Calculated properties

gallium nitride, pair made of fluorine replacing nitrogen and fluorine replacing nitrogen, charge 0, atom: Ga with 1 F at 1.91 Å, 2 N at 1.95 Å and 1 Ga at 2.45 Å, 1.9 Å from the defect
functional: HSE06 ΔSCF on r2SCAN geometries
remark: such values missed their lab check, which had only other elements
EB(Ga 2p) − EB(Ga 2p, perfect crystal): -0.23 eV

IGZO (P2/m), zinc vacancy defect, ordered cation arrangement, net magnetization 0 μB (q = 0), 1 μB (q = -1), local-minimum rather than ground-state structure for q = 0
functional: DFT (r2SCAN)
remark: one charge is never the lowest (negative U); may be a broken-symmetry spin state; this method missed its lab check
(−/0) thermodynamic transition level above the valence band edge: 0.07 eV
(−/0) thermodynamic transition level below the conduction band edge: 1.72 eV